Calculated properties

- Cu2ScInO4 (P-3m1), conduction electrons: HSE06 + SOC Seebeck coefficient at 600 K (doping 1e+18 per cm³) -511 μV/K, Seebeck coefficient at 600 K (doping 1e+19 per cm³) -316 μV/K, Seebeck coefficient at 600 K (doping 1e+20 per cm³) -137 μV/K
- Cs2Hg3S4 (Ibam), conduction electrons: HSE06 + SOC Seebeck coefficient at 600 K (doping 1e+18 per cm³) -433 μV/K, Seebeck coefficient at 600 K (doping 1e+19 per cm³) -240 μV/K, Seebeck coefficient at 600 K (doping 1e+20 per cm³) -87 μV/K
- Ba4ZrN4 (P-1), electrons: r2SCAN + SOC Seebeck coefficient at 600 K (doping 1e+18 per cm³) -598 μV/K, Seebeck coefficient at 600 K (doping 1e+19 per cm³) -401 μV/K, Seebeck coefficient at 600 K (doping 1e+20 per cm³) -211 μV/K, Seebeck coefficient at 600 K (doping 1e+21 per cm³) -69 μV/K
- SrYAgSe2S (Cmcm), conduction electrons: r2SCAN + SOC Seebeck coefficient at 600 K (doping 1e+18 per cm³) -547 μV/K, Seebeck coefficient at 600 K (doping 1e+19 per cm³) -351 μV/K, Seebeck coefficient at 600 K (doping 1e+20 per cm³) -170 μV/K, Seebeck coefficient at 600 K (doping 1e+21 per cm³) -57 μV/K
- Ba(BrO3)2 (C2/c), electrons: HSE06 + SOC Seebeck coefficient at 600 K (doping 1e+18 per cm³) -716 μV/K, Seebeck coefficient at 600 K (doping 1e+19 per cm³) -518 μV/K, Seebeck coefficient at 600 K (doping 1e+20 per cm³) -319 μV/K, Seebeck coefficient at 600 K (doping 1e+21 per cm³) -124 μV/K
- C14H16N14Zn (C2/m), free holes: HSE06 + SOC (remark: The holes are so heavy that they may hop rather than move in bands, which the calculation assumes) Seebeck coefficient at 600 K (doping 1e+18 per cm³) 763 μV/K, Seebeck coefficient at 600 K (doping 1e+19 per cm³) 565 μV/K, Seebeck coefficient at 600 K (doping 1e+20 per cm³) 366 μV/K, Seebeck coefficient at 600 K (doping 1e+21 per cm³) 162 μV/K
- Rb2BeF4 (Pnma), free holes: r2SCAN + SOC (remark: The holes are so heavy that they may hop rather than move in bands, which the calculation assumes) Seebeck coefficient at 600 K (doping 1e+18 per cm³) 874 μV/K, Seebeck coefficient at 600 K (doping 1e+19 per cm³) 676 μV/K, Seebeck coefficient at 600 K (doping 1e+20 per cm³) 477 μV/K, Seebeck coefficient at 600 K (doping 1e+21 per cm³) 278 μV/K
- ScGaO3 (P63/mmc), conduction electrons: HSE06 + SOC Seebeck coefficient at 600 K (doping 1e+18 per cm³) -461 μV/K, Seebeck coefficient at 600 K (doping 1e+19 per cm³) -267 μV/K, Seebeck coefficient at 600 K (doping 1e+20 per cm³) -108 μV/K